Simulation summary

r²SCAN+rVV10 and HSE06 predicts that Cu(AsF6)2 (space group P-1) has a strongest infrared line wavenumber of 730 1/cm, an integrated IR intensity (strongest peak) of 424 km/mol, a total IR intensity of 3369 km/mol and a maximum polar LO phonon wavenumber of 792 1/cm.

r²SCAN+rVV10 and r²SCAN predicts that Sr2CaAs2 (space group Ibam) has a strongest infrared line wavenumber of 141 1/cm, an integrated IR intensity (strongest peak) of 281 km/mol, a total IR intensity of 1281 km/mol and a maximum polar LO phonon wavenumber of 262 1/cm.

r²SCAN+U and HSE06 gives FeCO3 (space group C2/c) a strongest infrared line wavenumber of 1409 1/cm, an integrated IR intensity (strongest peak) of 1629 km/mol, a total IR intensity of 4010 km/mol and a maximum polar LO phonon wavenumber of 1577 1/cm.

r²SCAN and HSE06 predicts that Sr6MgRu2O12 (space group C2/m) has a strongest infrared line wavenumber of 647 1/cm, an integrated IR intensity (strongest peak) of 3286 km/mol, a total IR intensity of 20737 km/mol and a maximum polar LO phonon wavenumber of 800 1/cm.

DFT (r2SCAN) predicts that Mg2PdO4 (space group Imma) has a strongest infrared line wavenumber of 518 1/cm, an integrated IR intensity (strongest peak) of 1092 km/mol, a total IR intensity of 3916 km/mol and a maximum polar LO phonon wavenumber of 717 1/cm.

r²SCAN+rVV10 and r²SCAN predicts that In4Te3 (space group Pnnm) has a strongest infrared line wavenumber of 102 1/cm, an integrated IR intensity (strongest peak) of 200 km/mol, a total IR intensity of 1519 km/mol and a maximum polar LO phonon wavenumber of 205 1/cm.

r²SCAN+U and HSE06 predicts that Ca2VO4 (space group P2_1/c) has a strongest infrared line wavenumber of 667 1/cm, an integrated IR intensity (strongest peak) of 713 km/mol, a total IR intensity of 5782 km/mol and a maximum polar LO phonon wavenumber of 895 1/cm.

r²SCAN+rVV10 and r²SCAN gives SiSe2 (space group I-42d) a strongest infrared line wavenumber of 391 1/cm, an integrated IR intensity (strongest peak) of 608 km/mol, a total IR intensity of 1075 km/mol and a maximum polar LO phonon wavenumber of 467 1/cm.

r²SCAN+U and HSE06 predicts that Ca2Fe(PO4)2·4H2O (space group P-1) has a strongest infrared line wavenumber of 2905 1/cm, an integrated IR intensity (strongest peak) of 7093 km/mol, a total IR intensity of 28144 km/mol and a maximum polar LO phonon wavenumber of 3346 1/cm.

r²SCAN and HSE06 predicts that Ba2AgWO6 (space group C2/m) has a strongest infrared line wavenumber of 566 1/cm, an integrated IR intensity (strongest peak) of 2761 km/mol, a total IR intensity of 14021 km/mol and a maximum polar LO phonon wavenumber of 726 1/cm.

r²SCAN and HSE06 gives Na2RuO3 (space group C2/c) a strongest infrared line wavenumber of 442 1/cm, an integrated IR intensity (strongest peak) of 827 km/mol, a total IR intensity of 3511 km/mol and a maximum polar LO phonon wavenumber of 662 1/cm.

r²SCAN and HSE06 predicts that Zn2MnPd2O8 (space group C2/m) has a strongest infrared line wavenumber of 485 1/cm, an integrated IR intensity (strongest peak) of 2265 km/mol, a total IR intensity of 8733 km/mol and a maximum polar LO phonon wavenumber of 710 1/cm.

DFT (r2SCAN) predicts that MgCdS2 (space group P-4m2) has a strongest infrared line wavenumber of 241 1/cm, an integrated IR intensity (strongest peak) of 367 km/mol, a total IR intensity of 1330 km/mol and a maximum polar LO phonon wavenumber of 404 1/cm.

DFT (r2SCAN) gives beta-In2S3 a strongest infrared line wavenumber of 212 1/cm, an integrated IR intensity (strongest peak) of 408 km/mol, a total IR intensity of 2070 km/mol and a maximum polar LO phonon wavenumber of 360 1/cm.

DFT (r2SCAN) predicts that stannite CuZn2InS4 has a strongest infrared line wavenumber of 262 1/cm, an integrated IR intensity (strongest peak) of 1005 km/mol, a total IR intensity of 2006 km/mol and a maximum polar LO phonon wavenumber of 352 1/cm.

r²SCAN and HSE06 predicts that Ba3Er2Cu2PtO10 (space group C2/m) has a strongest infrared line wavenumber of 569 1/cm, an integrated IR intensity (strongest peak) of 1860 km/mol, a total IR intensity of 10914 km/mol and a maximum polar LO phonon wavenumber of 668 1/cm.